First-principles data

With PET-OMat-S (machine-learned potential), we obtain for a neutral Al interstitial in In2AlTe4 (I-42m) (28-atom cell, from the pure elements) a formation energy of 1.21 eV.
Calculations on a neutral Hf vacancy in Hf2NbAl (P4/mmm) (32-atom cell, from the pure elements) with DFT-HSE06 (remark: doubtful: it includes the strain energy of another functional's geometry) yield a formation energy of 2.59 eV.
With DFT (LDA), we obtain for a neutral Ag vacancy defect in orthorhombic YAgS$_2$ (No. 62) (32-atom cell, from the pure elements) (remark: doubtful: it includes the strain energy of another functional's geometry) a formation energy of 1.22 eV.
Calculations on a neutral Cl vacancy defect (site 2 of 2) in tetragonal Cs$_2$NiCl$_5$ (No. 107) (32-atom cell, from the pure elements) with WC (remark: doubtful: it includes the strain energy of another functional's geometry) yield a formation energy of 1.19 eV.
Calculations on a neutral Tl vacancy in Na2TlInS4 (P2/m) (32-atom cell, from the pure elements) with DFT-r2SCAN yield a formation energy of 4.59 eV.
With DFT-HSE06, we obtain for a neutral Ar interstitial in La3Ru2 (R-3c) (30-atom cell, La-rich) (remark: doubtful: it includes the strain energy of another functional's geometry) a formation energy of 2.44 eV.
With r2SCAN-L, we obtain for a neutral Ru vacancy defect (next to 1 C and 2 N) in monoclinic Mo$_2$Ru$_2$CN (No. 6) (36-atom cell, from the pure elements) (remark: doubtful: it includes the strain energy of another functional's geometry) a formation energy of 0.99 eV.
Calculations on neutral antisite Rh on the Ru sublattice in tetragonal Zr$_3$RuRh$_2$ (No. 123) (24-atom cell, from the pure elements) with DFT-r2SCAN yield a formation energy of -0.11 eV.
With DFT-PBEsol, we obtain for a neutral interstitial H atom in rhombohedral ScInTe$_2$ (No. 160) (28-atom cell, from the pure elements) a formation energy of 0.37 eV.
Calculations on a neutral interstitial B atom in tetragonal Hf$_3$MnIr$_2$ (No. 123) (24-atom cell, from the pure elements) with MACE-MPA-0 (machine-learned potential) yield a formation energy of 0.16 eV.
With PET-OMat-S (machine-learned potential), we obtain for a neutral interstitial Ar atom in tetragonal BaZnGa$_2$Al (No. 119) (25-atom cell, from the pure elements) a formation energy of 4.31 eV.
With MS1, we obtain for a neutral Pt self-interstitial in monoclinic Pt$_7$PdGe$_2$Si$_6$ (No. 6) (32-atom cell, from the pure elements) (remark: doubtful: it includes the strain energy of another functional's geometry) a formation energy of 0.98 eV.
Calculations on a neutral Li vacancy defect in monoclinic Cs$_2$Na$_3$LiAs$_2$ (No. 6) (32-atom cell, from the pure elements) with DFT-HSE06 (remark: doubtful: it includes the strain energy of another functional's geometry) yield a formation energy of 1.44 eV.
Calculations on a neutral Sb vacancy defect (site 3 of 4) in rhombohedral In$_4$AlPSb$_4$ (No. 160) (30-atom cell, from the pure elements) with PET-MAD-S 1.6 (machine-learned potential) yield a formation energy of 2.28 eV.
Calculations on a neutral Ca-on-La antisite (site 1 of 2) in CaLa3Te4 (Cmmm) (32-atom cell, from the pure elements) with DFT-r2SCAN yield a formation energy of -0.15 eV.
With rev-vdW-DF2, we obtain for a neutral Ca vacancy defect (14-fold site) in rhombohedral Ca$_3$Au$_4$Sn (No. 166) (32-atom cell, from the pure elements) (remark: doubtful: it includes the strain energy of another functional's geometry) a formation energy of 2.47 eV.